Computed values

PdZrMoSe6 (space group Cm), neutral Pd interstitial, 27-atom cell by HSE -> N(E) within ~0.4 eV of EF 0.228 states/eV per atom
HfTiN (space group P3m1), S substituting for N, 1 in 9 by AM05 -> N(E) within ~0.4 eV of EF 0.715 states/eV per atom
Y8Sn5Bi (space group I-4), neutral Sn vacancy (V(Sn)) (site 2 of 2), 28-atom cell by HSE -> N(E) within ~0.4 eV of EF 0.695 states/eV per atom
VMo2TaS8 (space group Pmm2), In atom occupying a Mo lattice site (In(Mo)) (site 2 of 2), 1 in 4 by r²SCAN+rVV10 -> N(E) within ~0.4 eV of EF 0.460 states/eV per atom
Cu2SiTe4 (space group P-42m) by HSE12 -> N(E) within ~0.4 eV of EF 0.533 states/eV per atom
BaRhZn2 (space group R3m) by GGA-PBEsol -> N(E) within ~0.4 eV of EF 0.514 states/eV per atom
Y2Ni3MnGe4 (space group C222), Fe atom occupying a Ni lattice site (Fe(Ni)) (4-fold site), 1 in 9 by r²SCAN (remark: not the ground state) -> N(E) within ~0.4 eV of EF 0.469 states/eV per atom, spin polarization near the Fermi level -7.38 %, M_tot per cell 13.49 Bohr magnetons, largest local spin magnetic moment μ_spin 3.694 Bohr magnetons
ScNi6Si6 (space group P6/mmm) by rSCAN -> N(E) within ~0.4 eV of EF 0.466 states/eV per atom
MnAu7 (space group I4/mmm), neutral Mn vacancy, 32-atom cell by HSEsol -> N(E) within ~0.4 eV of EF 0.256 states/eV per atom, spin polarization near the Fermi level -3.13 %, M_tot per cell 4.83 Bohr magnetons, largest local spin magnetic moment μ_spin 4.619 Bohr magnetons
Sr4Pd5Zn3 (space group P-6m2), neutral Ar interstitial defect (Ar(i)), 36-atom cell by HSE -> N(E) within ~0.4 eV of EF 0.310 states/eV per atom
Pt5TlP (space group P4/mmm) by HSE -> N(E) within ~0.4 eV of EF 0.167 states/eV per atom
Sc9Bi3C2N (space group P-3m1) by HSEsol -> N(E) within ~0.4 eV of EF 0.563 states/eV per atom, E_mix (ref. Sc3BiN and Sc3BiC, both Pm-3m) -1.029 meV per atom
YTi2Fe9 (space group R-3m) by GGA-PBEsol (remark: doubtful: it relaxed to a cell whose proportions differ from the given one's by over 8%) -> N(E) within ~0.4 eV of EF 1.022 states/eV per atom, spin polarization near the Fermi level -6.16 %, largest local spin magnetic moment μ_spin 2.034 Bohr magnetons
Y3Rh2ZnAu2 (space group Ama2) by GGA-PBEsol -> N(E) within ~0.4 eV of EF 0.603 states/eV per atom, E_mix (ref. Y3Rh2Au3 and Y3Rh2Zn3, both P-62m) -18.37 meV per atom
MgRu4FeGa2 (space group P4/mmm), Ge substituting for Ga (14-fold site), 1 in 8 by GGA-PBEsol (remark: not the ground state) -> N(E) within ~0.4 eV of EF 0.812 states/eV per atom, spin polarization near the Fermi level 9.21 %, M_tot per cell 9.176 Bohr magnetons, largest local spin magnetic moment μ_spin 2.358 Bohr magnetons
TiNiCu4Al2 (space group Pmmm), under +1% of biaxial strain in the (010) plane ({100} on the underlying tetragonal axes) by GGA-PBEsol -> N(E) within ~0.4 eV of EF 0.581 states/eV per atom
Au5ZnSb (space group P4/mmm) by r²SCAN -> N(E) within ~0.4 eV of EF 0.370 states/eV per atom
Ba2LaTi2O7 (space group I4/mmm), neutral O vacancy (V(O)) (site 3 of 3), 24-atom cell by MGGAC -> N(E) within ~0.4 eV of EF 0.369 states/eV per atom
La2AgSi (space group P21/m), neutral Si interstitial, 32-atom cell by DFT-LDA -> N(E) within ~0.4 eV of EF 0.901 states/eV per atom
La2Cr2CSi2 (space group I4/mmm) by GGA-PBEsol -> N(E) within ~0.4 eV of EF 0.899 states/eV per atom
Hf2Zr2NbN5 (space group I4mm), P atom occupying a N lattice site (P(N)) (next to 4 Hf and 2 Zr), 1 in 25 by BEEF-vdW -> N(E) within ~0.4 eV of EF 0.326 states/eV per atom
Hf3Se2Te4 (space group P3m1), neutral Hf vacancy (V(Hf)) (site 2 of 3), 36-atom cell by HSE06+D3(BJ) -> N(E) within ~0.4 eV of EF 0.205 states/eV per atom
quadruple perovskite CaMn3V4O12 by GGA-PBEsol -> N(E) within ~0.4 eV of EF 0.495 states/eV per atom, spin polarization near the Fermi level 46.25 %, largest local spin magnetic moment μ_spin 3.603 Bohr magnetons
Ta2V2CN3 (space group P3m1) by GGA-PBEsol -> N(E) within ~0.4 eV of EF 0.673 states/eV per atom
TaNb2W5 (space group Cmcm) by MS2 -> N(E) within ~0.4 eV of EF 0.523 states/eV per atom
Ti3Ru2Fe (space group P4/mmm), Mn substituting for Ru, 12.5% Mn by r²SCAN+rVV10 (remark: doubtful: the average over energy may be far from the value at the Fermi level itself, and can even change the other way) -> N(E) within ~0.4 eV of EF 0.279 states/eV per atom
dinickel boride (space group I4/mcm), Be atom occupying a Ni lattice site (Be(Ni)), 1 in 16 by GGA-PBEsol -> N(E) within ~0.4 eV of EF 0.582 states/eV per atom
Zr5AlSb3 (space group P6_3/mcm), Si atom occupying an Al lattice site (Si(Al)), 1 in 4 by HISS -> N(E) within ~0.4 eV of EF 0.334 states/eV per atom
La3Cu4AlIn3 (space group R3m) by GGA-PBEsol -> N(E) within ~0.4 eV of EF 0.514 states/eV per atom, E_mix (ref. La3Cu4Al4 and La3Cu4In4, both I-43m) 2.524 meV per atom
Ag3Ga2Al6 (space group R-3m), Pb substituting for Al (next to 9 Al and 3 Ga), 1 in 24 by r²SCAN+SOC (remark: doubtful) -> N(E) within ~0.4 eV of EF 0.315 states/eV per atom
La2Sb (space group P4/nmm), neutral La vacancy (V(La)) (5-fold site), 24-atom cell by DFT-LDA -> N(E) within ~0.4 eV of EF 1.227 states/eV per atom
Ti6MnIn2 (space group P-62m) by r²SCAN -> N(E) within ~0.4 eV of EF 1.026 states/eV per atom